Simulation summary

Calculations on CsGd2CuS4 (cesium gadolinium copper sulfide) (Cmcm) with r²SCAN yield a D_calc of 5.34 g/cm^3, an energy relative to competing phases of -26 meV atom⁻¹ and an E_coh per atom of 4.93 eV atom⁻¹.
Experimentally, Tm2S3 (Pnma) has a density of 6.83 g/cm³ (III, Sb2S3 type, single crystal, directly measured density). With HSE06+D3, we obtain for Tm2S3 (thulium sulfide) (Pnma) a D_calc of 7.34 g/cm^3 and an energy relative to competing phases of -52 meV atom⁻¹.
With r2SCAN+rVV10, we obtain for Ti2In2N (titanium indium nitride) (R-3m) a D_calc of 6.93 g/cm^3, an energy relative to competing phases of 35 meV atom⁻¹, an E_coh per atom of 4.96 eV atom⁻¹ and a density of states at the Fermi energy of 0.54 per eV per atom.
Experimentally, Li2GeO3 (Cmc21) has a density of 3.53 g/cm³ (orthorhombic). Calculations on Li2GeO3 (Cmc2_1) with r2SCAN+rVV10 yield a D_calc of 3.57 g/cm^3, an energy relative to competing phases of 25 meV atom⁻¹ and an E_coh per atom of 4.80 eV atom⁻¹.
With r²SCAN, we obtain for Sr3CdO (strontium cadmium oxide) (P4/mmm) a D_calc of 4.58 g/cm^3, an energy relative to competing phases of 36 meV atom⁻¹, an E_coh per atom of 3.16 eV atom⁻¹ and a density of states at the Fermi energy of 0.64 per eV per atom.
Calculations on ordered Cu2ZnSn0.875Ge0.125S4 (Cm) with r2SCANh yield a D_calc of 4.57 g/cm^3 and an energy relative to competing phases of 7 meV atom⁻¹.
Calculations on Hg7Cd16IrSe16S8 (P1) with r2SCAN+rVV10 yield a D_calc of 6.26 g/cm^3, an energy relative to competing phases of 87 meV atom⁻¹, an E_coh per atom of 2.63 eV atom⁻¹ and a density of states at the Fermi energy of 0.00 per eV per atom.
Calculations on MnMo7Br16Cl8 (Cm) with r2SCAN+U+rVV10 yield a D_calc of 4.18 g/cm^3 and an energy relative to competing phases of 54 meV atom⁻¹.
With GGA-PBEsol, we obtain for CaAc3 (P63/mmc) a D_calc of 7.16 g/cm^3, an energy relative to competing phases of 49 meV atom⁻¹ and a density of states at the Fermi energy of 1.44 per eV per atom.
With r²SCAN, we obtain for δ′-LiAl3 a D_calc of 2.28 g/cm^3, an energy relative to competing phases of 13 meV atom⁻¹, an E_coh per atom of 3.18 eV atom⁻¹ and a density of states at the Fermi energy of 0.30 per eV per atom.
With r²SCAN, we obtain for MgSb4Te7 (P-3m1) a D_calc of 5.89 g/cm^3, an energy relative to competing phases of 10 meV atom⁻¹ and an E_coh per atom of 2.59 eV atom⁻¹.
With r2SCAN+rVV10, we obtain for KGd2CuSe4 (potassium gadolinium copper selenide) (Cmcm) a D_calc of 5.92 g/cm^3, an energy relative to competing phases of -18 meV atom⁻¹ and an E_coh per atom of 4.79 eV atom⁻¹.
With r²SCAN, we obtain for La3SnO2 (I4/mmm) a D_calc of 6.61 g/cm^3, an energy relative to competing phases of 16 meV atom⁻¹, an E_coh per atom of 5.86 eV atom⁻¹ and a density of states at the Fermi energy of 0.35 per eV per atom.
Calculations on KNdTe4 (potassium neodymium telluride) (P4/nbm) with r2SCAN+rVV10 yield a D_calc of 5.54 g/cm^3 and an energy relative to competing phases of -2 meV atom⁻¹.
With r2SCAN+rVV10, we obtain for AgCuCdSiS4 (I-4) a D_calc of 4.50 g/cm^3, an energy relative to competing phases of 10 meV atom⁻¹ and an E_coh per atom of 3.81 eV atom⁻¹.
With r2SCAN+rVV10, we obtain for Ag2HgSiTe2S2 (C2) a D_calc of 6.16 g/cm^3, an energy relative to competing phases of 108 meV atom⁻¹ and an E_coh per atom of 3.13 eV atom⁻¹.
In the lab, BaMoO3 (Pm-3m) shows a density of 7.079 g/cm³ (perovskite type, X-ray cell volume). Calculations on cubic BaMoO3 with GGA-PBEsol yield a D_calc of 7.24 g/cm^3, an energy relative to competing phases of -40 meV atom⁻¹ and a density of states at the Fermi energy of 0.36 per eV per atom.
With r²SCAN, we obtain for La2Ni3 intermetallic (Cmce) a D_calc of 7.96 g/cm^3, an energy relative to competing phases of 3 meV atom⁻¹, an E_coh per atom of 4.62 eV atom⁻¹ and a density of states at the Fermi energy of 0.84 per eV per atom.
With r²SCAN, we obtain for TiAg3 intermetallic (Pmmn) a D_calc of 9.06 g/cm^3, an energy relative to competing phases of 109 meV atom⁻¹, an E_coh per atom of 3.24 eV atom⁻¹ and a density of states at the Fermi energy of 0.43 per eV per atom.
With r²SCAN, we obtain for NiSiO3 (C2/c) a D_calc of 4.20 g/cm^3, an energy relative to competing phases of 31 meV atom⁻¹ and an E_coh per atom of 5.82 eV atom⁻¹.
In experiments on Nb (Im-3m), the density is 8.58 g/cm³ (bcc, 293 K, X-ray diffraction) and the cohesive energy is 7.47 eV per atom (sublimation energy). Calculations on Nb (Im-3m) with r²SCAN yield a D_calc of 8.57 g/cm^3, an E_coh per atom of 6.43 eV atom⁻¹ and a density of states at the Fermi energy of 1.418 per eV per atom.
With r²SCAN, we obtain for TaMnB3 (tantalum manganese boride) (Cmcm) (spin polarisation off) a D_calc of 10.24 g/cm^3, an E_coh per atom of 6.48 eV atom⁻¹ and a density of states at the Fermi energy of 0.361 per eV per atom.
Calculations on Ta2Al3 (C2/m) with r²SCAN yield a D_calc of 8.96 g/cm^3, an energy relative to competing phases of 74 meV atom⁻¹, an E_coh per atom of 5.61 eV atom⁻¹ and a density of states at the Fermi energy of 0.39 per eV per atom.
With r2SCAN+rVV10, we obtain for Y4AlSe3 (Pm-3m) a D_calc of 5.24 g/cm^3, an energy relative to competing phases of 19 meV atom⁻¹, an E_coh per atom of 5.31 eV atom⁻¹ and a density of states at the Fermi energy of 0.28 per eV per atom.
Calculations on BaMg2O3 (barium magnesium oxide) (Immm) (spin polarisation off) with r²SCAN yield a D_calc of 4.84 g/cm^3.
Calculations on Y3AgGa3 intermetallic (C2/m) with r²SCAN yield a D_calc of 6.11 g/cm^3, an energy relative to competing phases of 19 meV atom⁻¹, an E_coh per atom of 4.06 eV atom⁻¹ and a density of states at the Fermi energy of 0.49 per eV per atom.
With r²SCAN, we obtain for In2AlN3 (Cmc21) a D_calc of 6.06 g/cm^3, an energy relative to competing phases of 44 meV atom⁻¹ and an E_coh per atom of 4.36 eV atom⁻¹.
Calculations on HfTa3N6 (P21/m) with r²SCAN yield a D_calc of 12.30 g/cm^3, an energy relative to competing phases of 41 meV atom⁻¹, an E_coh per atom of 7.26 eV atom⁻¹ and a density of states at the Fermi energy of 0.21 per eV per atom.
Calculations on Y2Ni12As7 (yttrium nickel arsenide) (P-6) with r2SCAN+rVV10 yield a D_calc of 8.29 g/cm^3, an energy relative to competing phases of -8 meV atom⁻¹, an E_coh per atom of 4.81 eV atom⁻¹ and a density of states at the Fermi energy of 0.51 per eV per atom.
With r²SCAN, we obtain for KAuTl intermetallic (Pnma) a D_calc of 8.35 g/cm^3, an energy relative to competing phases of 2 meV atom⁻¹, an E_coh per atom of 2.40 eV atom⁻¹ and a density of states at the Fermi energy of 0.48 per eV per atom.
Measurements on AgGaTe2 (I-42d) find a density of 6.05 g/cm³ (chalcopyrite, X-ray) and a cohesive energy of 2.81 eV per atom (mass spectrometry). With r²SCAN, we obtain for chalcopyrite AgGaTe2 a D_calc of 5.85 g/cm^3, an energy relative to competing phases of -40 meV atom⁻¹ and an E_coh per atom of 2.90 eV atom⁻¹.
Calculations on Sr3GdAl8 intermetallic (R3m) with r2SCAN+rVV10 yield a D_calc of 3.93 g/cm^3, an energy relative to competing phases of 31 meV atom⁻¹, an E_coh per atom of 3.68 eV atom⁻¹ and a density of states at the Fermi energy of 0.42 per eV per atom.